First-principles data

When B2 ScZn is calculated with r²SCAN, the principal plasma energy ratio ħω_p,mid/ħω_p,max is 1, the planar-surface α_s is 49 %, the luminous transmittance in daylight (200 nm film) is 0.00 %, the −Re(ε)/Im(ε) at a wavelength of 555 nm is 0.00, the spectral reflectance at 555 nm is 48 % and the polarization-dependent reflectance difference (555 nm) is 0 points.